crystal & system & functional & remark & result \\
\hline
gaseous AlCl(OMe) & name: chloro(methoxo)aluminium & binary-encounter-Bethe (BEB) theory on G0W0 levels//ωB97X-D3(BJ) & this method missed its lab check & peak total electron-impact ionization cross section 11.2 Å² \\
gaseous TeBr(NH2) & name: amidobromotellurium & binary-encounter-Bethe (BEB) theory on G0W0 levels//ωB97X-D3(BJ) & this method missed its lab check & peak total electron-impact ionization cross section 12.7 Å² \\
gaseous TaH2 & name: tantalum dihydride & binary-encounter-Bethe (BEB) theory on G0W0 levels//ωB97X-D3(BJ) & not checked against measurements; a ground state's spin is unsure & peak total electron-impact ionization cross section 7.98 Å²; electron energy at the peak of the ionization cross section 54 eV \\
gaseous ZrF3Cl & name: chlorotrifluorozirconium & binary-encounter-Bethe (BEB) theory on G0W0 levels//ωB97X-D3(BJ) & not checked against measurements & peak total electron-impact ionization cross section 10.3 Å²; electron energy at the peak of the ionization cross section 96 eV \\